Calculated properties

We ran DFT (r2SCAN) on L12 Pd3Sn (space group Pm-3m) and found that its DOS asymmetry about the Fermi level (excess of states just below over just above) is 83 % and its DOS on the side of E_F with fewer states is 0.07 per eV per atom.

We ran DFT (r2SCAN) on Ca3 Si8 W6 Y1 (space group P1) and found that its DOS asymmetry about the Fermi level (excess of states just below over just above) is -32 % and its DOS on the side of E_F with fewer states is 0.22 per eV per atom.